Computed values

niobium molybdenum sulfide NbMoS4, two-dimensional crystal; DFT-LDA; E_vac − E_F: 6.17 eV
VSnS4, sheet, +2% uniaxial strain in its plane, at right angles to a shortest lattice vector; GGA-PBEsol; E_vac − E_F: 5.93 eV
HfNbSe4, sheet, +1% uniaxial strain in its plane, at right angles to a shortest lattice vector; PBEsol+SOC; E_vac − E_F: 5.02 eV
AuGaSSe, two-dimensional crystal, on the lattice of InGaSSe; HSEsol (remark: doubtful: this k-mesh is coarse for a metal); E_vac − E_F: 5.55 eV
MoReS4, sheet, +1% uniaxial strain along a shortest lattice vector; r2SCAN meta-GGA; E_vac − E_F: 4.45 eV
tungsten rhenium sulfide WReS4, two-dimensional crystal; PBE+rVV10L; E_vac − E_F: 4.34 eV
hafnium tantalum selenide HfTaSe4, two-dimensional crystal, +3% biaxial strain in its plane; r2SCAN meta-GGA; E_vac − E_F: 4.95 eV
PbSTe, two-dimensional crystal, on the lattice of SnSTe; GGA-PBE (remark: doubtful); E_vac − E_F: 5.28 eV
SnSeTe, two-dimensional crystal; GGA-PBE; E_vac − E_F: 5.40 eV
molybdenum rhenium selenide MoReSe4, two-dimensional crystal, +1.6% uniaxial strain in its plane, at right angles to a shortest lattice vector; r2SCAN meta-GGA; E_vac − E_F: 4.56 eV
ordered W0.25Mo0.75O3, two-dimensional crystal; revPBE (remark: doubtful); E_vac − E_F: 7.83 eV
PdTiMoSe6, sheet, +1.2% biaxial strain in its plane; GGA-PBE (remark: doubtful); E_vac − E_F: 5.36 eV
ferrous bromide (FeBr2), two-dimensional crystal, +2% biaxial strain in its plane; GGA-PBEsol; E_vac − E_F: 5.19 eV
ordered SnSe1.5Te0.5, two-dimensional crystal; vdW-DF2 (remark: doubtful); E_vac − E_F: 5.43 eV
niobium disulphide (NbS2), two-dimensional crystal; GGA-PBE; E_vac − E_F: 5.30 eV
arsenic (As), two-dimensional crystal; PBEsol+D3(BJ) (remark: doubtful: it relaxed to a cell whose proportions differ from the given one's by over 8%); E_vac − E_F: 3.93 eV
NbSTe, sheet; GGA-PBE (remark: doubtful); E_vac − E_F: 4.95 eV
Ge2PbC3, two-dimensional crystal; r2SCAN meta-GGA (remark: doubtful); E_vac − E_F: 4.12 eV
NiSb2Te4, two-dimensional crystal, +1% biaxial strain in its plane; GGA-PBEsol; E_vac − E_F: 4.36 eV
hafnium ditelluride (HfTe2), two-dimensional crystal; GGA-PBE; E_vac − E_F: 4.73 eV
silicon (Si), two-dimensional crystal; PBE+D3(BJ); E_vac − E_F: 4.59 eV
TiTe2, sheet; GGA-PBEsol; E_vac − E_F: 4.88 eV
GeSc2SeTe3, sheet, +1% biaxial strain in its plane; rev-vdW-DF2 (remark: doubtful); E_vac − E_F: 4.87 eV
hafnium tungsten selenide HfWSe4, two-dimensional crystal; r2SCAN meta-GGA; E_vac − E_F: 4.94 eV